DFT results

Crystal; Symmetry; Case; Method; Remark; Result
gaseous ZrCl4(thf); -; name: tetrachloro(tetrahydrofuran)zirconium; ωB97M-V//ωB97X-D3(BJ); not checked against measurements; "vertical ionization energy 10.84 eV; adiabatic IP 9.65 eV; vertical electron affinity (VEA) 0.76 eV; adiabatic electron affinity E_ea 1.26 eV; vertical photodetachment energy of the anion 1.62 eV"
reaction Ru(dmbd)(CO)* → Ru(CO)* + dmbd* on Ru(10-11); -; dmbd: 2,3-dimethylbutadiene; r²SCAN+rVV10//rev-vdW-DF2; this method puts whole depositions too far uphill; reaction energy with each species adsorbed separately -0.03 eV
amorphous Si3N4 with 4.3 NH2 and 4.3 NH per nm²; -; "reaction N-H* + Ru(EtCp)2 → N-Ru(EtCp)* + EtCpH (Ru(EtCp)2 = bis(ethylcyclopentadienyl)ruthenium) at a full inhibitor layer of 2,2,6,6-tetramethyl-3,5-heptanedione (enol) (bound by Hthd + NH2* → C11H19O2* + NH3; 1.7 per nm²), 1.16 nm² cell, gas at 10 Pa"; transition-state theory on HSE06-D3(BJ)//r²SCAN+rVV10; "not checked against measurements; from a constrained structure, not a true saddle; its edge-sharing tetrahedra may be unusually reactive; one patch of a glass that a learned potential made; the slab has a lower form; with estimated vibrations"; "Arrhenius activation energy for reaction from the adsorbed state (250 °C) 8.57 eV; log10 of the rate constant from the adsorbed state in s⁻¹ at 250 °C -69.6; log10 of the reactive sticking coefficient at 250 °C -81.2"
Nb₃Si₂; P4/mbm, no. 127; cell and coordinates from the r²SCAN meta-GGA; LAK; -; "ρ₀λ product along a (constant mean free path approximation) 11.3 ×10⁻¹⁶ Ω m²; c-axis ρ₀λ figure of merit in the constant-mean-free-path approximation 19.2 ×10⁻¹⁶ Ω m²; ρ·λ (constant-MFP model, with ρ taken as 3/Tr σ) 13.1 ×10⁻¹⁶ Ω m²"
InGaZnO₄ (amorphous, quench rate = 270 K/ps); -; "O atom (bonded to 2 Ga and 2 Zn; 3.51 Å from the defect) at an O vacancy (charge +2; the missing O was bonded to 2 Ga and 1 Zn; nearest metals Ga at 2.1 Å, Ga at 2.7 Å, Zn at 2.7 Å, Ga at 3.4 Å and Zn at 3.9 Å)"; LAK on r²SCAN geometries; "such values missed their lab check; a learned potential made the glass"; ¹⁷O C_Q 1.57 MHz
CCHCHCHC adsorbed on Si/Ti-terminated C54-TiSi2(131) (axes a < b < c); -; -; r²SCAN+rVV10//rev-vdW-DF2; the same calculation in rev-vdW-DF2 missed its lab check; energy of formation from CH₄(g) and H₂(g) 5.65 eV
silyl-transfer reaction AlH(CH₃)₂ + SiH₂Cl₂ → AlH(SiHCl₂)(CH₃) + CH₄ in the gas phase; -; -; CCSD(T)//ωB97X-D3(BJ); not checked against measurements; enthalpy of reaction at 298 K -3.0 kJ mol⁻¹
clean m-HfO₂(001); -; "surface Hf atom (bonded to 4 O, and to O of the adsorbate; 0.8 Å below the adsorbate-free surface's top heavy atom) beside intact adsorbed acetylacetone (enol), θ = 0.95 nm⁻²"; HSE06 ΔSCF on r²SCAN+rVV10 geometries; "its lab check passed, but had no case like this; the surface is metastable, as it has a lower form; its calibration, in a metal, may not carry over; at best metastable, as a reacted form is lower; a bond of the surface opens; less sure for a transition metal in a compound"; Hf 4f7/2 BE (vs. E_vac of the adsorbate-free surface, one-point calibration to experiment) 21.87 eV
reaction Ti(C₂H₅)Br₃* + H* → TiBr₃* + C₂H₆* on Al-terminated Al₃Ti(110); -; -; rev-vdW-DF2; this method missed its lab check; E_act vs. separately adsorbed reactants 0.84 eV
dissociation of adsorbed SiClN(CH₃)₂ into adsorbed SiN(CH₃)₂ and an adsorbed Cl atom on Si-terminated IrSi(011) (axes b < a < c); -; -; optB88-vdW//rev-vdW-DF2; not checked against measurements; reaction energy with each species adsorbed separately 0.39 eV
atomic Cl adsorbed on GaN(0001), with three Cl for every four top Ga atoms; -; coverage 0.95 per nm², reacted: on 1 Ga, Cl came loose from the slab, and in the surface 4 Ga-Cl bonds opened and 1 Ga-Cl bond formed; ωB97M-V//r²SCAN+rVV10; "not checked against measurements; the slab has an unscreened polarization field; other products may be lower"; reactive chemisorption energy, gas-phase reference (negative = exothermic) -0.34 eV
diamond-cubic Ge; Fd-3m; V on Ge's site, charge -1, 2 unpaired electrons, no free-carrier scattering; PBEsol (partly with r²SCAN force constants) + T-matrix and Boltzmann transport; "the same calculation in r2SCAN missed its lab check on dopants that give free carriers; leaves out scattering by the defect's spin or reorientation; from a small supercell, whose images affect the defect strongly; the host's gap nearly or wholly closes in this functional"; "critical defect concentration for a 10% drop in κ_L at 300 K 8.5e+18 cm^-3; critical defect concentration for a 50% drop in κ_L at 300 K 1.9e+20 cm^-3"
NH₂ on Si-terminated tetragonal MoSi₂(112); -; -; RPBE//rev-vdW-DF2; the same calculation in rev-vdW-DF2 missed its lab check; energy of formation from NH₃(g) and H₂(g) -0.70 eV
SiH₂I₂(ads) → SiH₂I(ads) + I(ads) on CoSi₂(111) (Si termination, Si precoverage 16.1 nm⁻²); -; periodic surface cell of 1.12 square nanometres; RPBE//rev-vdW-DF2; -; "reverse activation energy relative to the separately adsorbed products 1.47 eV; transition-state energy relative to the gas-phase reactant 0.77 eV; transition-state destabilization relative to the clean surface, both energies referenced to the gas (positive = less stable) -0.04 eV"
hexagonal WC; P-6m2; -; PBEsol + Boltzmann transport; the same calculation in r2SCAN missed its lab check; "phonon-limited electrical resistivity along a at 295 K 10.7 μΩ-cm; c-axis phonon-limited resistivity at 295 K 10.9 μΩ-cm; direction-averaged phonon-limited resistivity at 295 K 10.8 μΩ-cm"
(101) surface of α-cristobalite SiO₂ with a single-silanol density of 4.9 nm⁻²; -; "Hf atom (in C10H26HfN3; bonded to 3 N, and to 2 O of the surface) of the adsorbed product of the step O-Hf(NEt2)3* → O-Hf(NHEt)(NEt2)2* + CH2=CH2 (earlier: Hf(NEt2)4 binds at O-H and loses NEt2 as HNEt2), θ = 0.61 nm⁻²"; r²SCAN ΔSCF on r²SCAN+rVV10 geometries; "its lab check passed, but had no case like this; its calibration, in a metal, may not carry over; the product may have lower forms; less sure for a transition metal in a compound"; Hf 4f7/2 BE (vs. E_vac of the adsorbate-free surface, one-point calibration to experiment) 20.92 eV